Calculated properties

Calculations on the etch step Br2(g) → Br (on a further Si) + Br (on a further Si), with the surface's Si-Si parted, and Si-H formed (the first reaction of Br2 near the Ge-Si back bond of (*Si)GeBr3) on Si(111):H (1 H per top Si) (cell area 1.15 nm²) with r2SCAN+rVV10 yield a zero-point correction to the activation barrier (from the adsorbed state) of 0.00 eV, a zero-point correction to the transition-state energy (relative to the separated reactants) of 0.01 eV, a zero-point correction to the adsorption energy before reaction of 0.01 eV and a zero-point correction to the reaction energy (from the separated reactants to the product) of 0.02 eV. With r2SCAN+rVV10, we obtain for the reaction O-GaEt2* + H2O → O-GaEt(OH)* + C2H6 (co-reactant's ligand exchange; following O-H* + GaEt3 → O-GaEt2* + C2H6; the grafted Ga is bonded to one O and one OH of the surface) on hydroxylated HfO2 (monoclinic) (-111), 2.3 terminal + 2.3 bridging OH/nm^2 (1.31 nm² supercell) (remark: the saddle covers only a later part of the step) a zero-point correction to the activation barrier (from the adsorbed state) of -0.12 eV and a zero-point correction to the transition-state energy (relative to the separated reactants) of 0.00 eV. With r2SCAN+rVV10, we obtain for the reaction Zr(NMe2)4 → Zr(NMe2)3* + NMe2* (dissociative adsorption) on bare p(2×2) reconstruction of Ge(100), dimers buckled (1.28 nm² supercell) (remark: crowded by its periodic images; the saddle may be that of another motion) a zero-point correction to the activation barrier (from the adsorbed state) of -0.02 eV and a zero-point correction to the transition-state energy (relative to the separated reactants) of 0.04 eV. With r2SCAN+rVV10, we obtain for the etch step (*N)3SiF + CH3F(g) → (*N)2SiF2 + *N(CH3) (CH3F breaking the Si-N back bond) on amorphous Si3N4 with 4.3 F and 4.3 NH per nm² (at the Si that starts bonded to F at 1.58, N at 1.73, N at 1.77 and N at 1.80 Å, whose 1.80 Å bond breaks, 1.16 nm² cell) (remark: a structure isn't fully relaxed; one patch of a glass that a learned potential made; one site of one small amorphous model; the surface is metastable, as it has a lower form) a zero-point correction to the activation barrier (from the adsorbed state) of -0.01 eV and a zero-point correction to the transition-state energy (relative to the separated reactants) of 0.03 eV. Calculations on the etch step *RuCl + *Cl → RuCl2(g) (the Ru is an adatom, and takes Cl from the terrace) on RuAl(110) with 6.0 chlorine atoms per square nanometre on the terrace (1.00 nm² supercell) with r2SCAN+rVV10 (remark: r2SCAN+rVV10's magnetism here may be an artefact) yield a zero-point correction to the activation barrier of -0.01 eV. With r2SCAN+rVV10, we obtain for the etch step *TiF3 + *F → TiF4(g) (the Ti is an adatom, and takes F from the terrace) on Ti(0001) with 7.6×10¹⁴ cm⁻² F adsorbed on the terrace (1.19 nm² supercell) (remark: r2SCAN+rVV10's magnetism here may be an artefact) a zero-point correction to the activation barrier of -0.01 eV and a zero-point correction to the reaction energy (to the separated products) of -0.01 eV. With r2SCAN+rVV10, we obtain for the etch step (*O)3Si(CH3) + OH(g) → (*O)3Si(CH2•) + H2O(g) (OH• taking H) on α-cristobalite SiO2(101) slab terminated by 4.9 single Si–OH groups per nm² of surface (cell area 1.63 nm²) a zero-point correction to the activation barrier (from the adsorbed state) of -0.04 eV, a zero-point correction to the transition-state energy (relative to the separated reactants) of 0.03 eV, a zero-point correction to the adsorption energy before reaction of 0.07 eV and a zero-point correction to the reaction energy (from the separated reactants to the separated products) of -0.03 eV. With r2SCAN+rVV10, we obtain for the reaction NH3(g) + H* → NH2* + H2(g) (exchange with a surface group; the two bonds swap partners) at a surface Si atom on hydrogen-terminated 4H-SiC(11-20) surface (cell area 1.07 nm²) a zero-point correction to the activation barrier (from the adsorbed state) of -0.07 eV, a zero-point correction to the transition-state energy (relative to the separated reactants) of -0.05 eV, a zero-point correction to the adsorption energy before reaction of 0.02 eV and a zero-point correction to the reaction energy (from the separated reactants to the separated products) of -0.19 eV.